Computed values

fluorinated α-Al2O3 (0001) slab, 15.3 bridging F per nm², 2.9 O per nm² replaced by 2 F each (1.37 nm² cell) was studied in r²SCAN+rVV10 (remark: a rebuilt layer, which a real surface needn't reach), where its Bader charge state (average net charge) of newly added F attached to 2 Al equals -0.89 e and its mean length of the F-Al bonds formed by added F with Al coordination number 2 equals 1.823 Å.
Within PBEsol + Landauer transport, Ti solute at the (10-12)[1-210] STGB in hcp Ru (substituting for Ru, 1.46 solute atoms per nm²) (remark: the same calculation in r2SCAN missed its lab check on pure metals' clean boundaries; may not be converged) is found to have a change in specific resistance relative to the clean grain boundary of 0.018 fΩ m², a resistance-area product of 0.562 fΩ m², a mean electron reflectivity of 49.4 % and a Landauer–Büttiker conductance per unit area of 0.8777 ×10¹⁵ S/m².
Within DFT-r2SCAN, F on O's site in amorphous In-Ga oxide (In:Ga = 1:5) (charge -1, as a fluoride ion, with two electrons trapped near it, with F bonded to Ga at 1.85 Å, Ga at 2.03 Å) (remark: a learned potential made the glass) is found to have a highest harmonic frequency from a partial Hessian of the defect atoms only of 458 1/cm and an atoms-in-molecules (AIM) charge on that fluorine atom of -0.79 e.
Within rev-vdW-DF2, the dissociation of BHOC(CF3)(CHC(CF3)(O))* into hfac* and BH* on the Rh(111) surface (hfac: hexafluoroacetylacetonate) is found to have a breaking B-O bond distance at the TS of 1.84 Å, a ν‡ (magnitude of the imaginary frequency, fixed slab) of 302 1/cm, a Q_ads^TS (Bader, net) of -0.77 e and a ΔZPE‡ (forward) of -0.04 eV.
Within DFT-r2SCAN, O interstitial in low-density amorphous InGaZnO4 (5.53 g/cm³) (at a site where it rests at charge 0 as a peroxide ion, with O bonded to In at 2.29 Å, In at 2.29 Å, and O bonded to In at 2.12 Å, In at 2.22 Å, In at 2.31 Å) (remark: a learned potential made the glass; not checked against measurements, and a related check on crystals missed; a single hole may be bound too weakly; one site in one model) is found to have a U_eff of -0.12 eV.
The reaction Ru(EtCp)(dmpd) → C14H19Ru* + H* (by C-H scission, on the surface's metal atoms; Ru(EtCp)(dmpd) = (2,4-dimethylpentadienyl)(ethylcyclopentadienyl)ruthenium) on clean (100) surface of TiN (1.16 nm² cell, gas at 10 Pa) was studied in transition-state theory on r²SCAN+rVV10 (remark: this method missed its lab check on sticking probabilities; assumes that the H is carried off; its electronic state is in doubt), where its common logarithm of the net per-site reaction rate in s⁻¹ at 150 °C, competition from other reactions ignored equals -5.9, its common logarithm of the net per-site reaction rate in s⁻¹ at 250 °C, competition from other reactions ignored equals -5.0, its common logarithm of the net per-site reaction rate in s⁻¹ at 350 °C, competition from other reactions ignored equals -4.4 and its common logarithm of the net per-site reaction rate in s⁻¹ at 450 °C, competition from other reactions ignored equals -3.9.
Within DFT-r2SCAN, a Si dangling bond back-bonded to two Si atoms and one O atom near the interface of the HfO2/nitrided SiO2/Si(001) stack (0.4 Å into the Si from interface 1, the upper (001) face of Si against SiO2, total charge 0, reaction: Si• + H2 → Si-H + H) (remark: one path at one site in one model; the released atom ends up bonded, not free; the same calculation in HSE06 missed its lab check) is found to have a forward activation energy of 0.84 eV.
Within rev-vdW-DF2, one Al atom filling a single W vacancy 5.1 Å beneath the Si-terminated (112) facet of tetragonal-phase WSi2 (remark: this method missed its lab check on pure metals) is found to have a substitution energy E_sub (Al on the W site, elemental solid reference states) of 2.20 eV.